Computed values

crystal & symmetry & case & functional & enthalpy of solution of Pd substituting for In [eV] & solution energy of Pd on the In site at saturation [eV] & volume change per Pd atom substituting for In [Å³] & E$_{b}$(Pd_In–vacancy) [eV] \\
\hline
AuCu3-type ScIn3 & Pm-3m & dilute Pd solute & DFT (r2SCAN) & -1.25 & 0.04 & -16.8 & 0.00 \\